DFT results

* Ag in Fm-3m, V on Ag's site: RPBE local magnetic moment of the V defect atom, positive when parallel to the cell's total moment 2.88 Bohr magnetons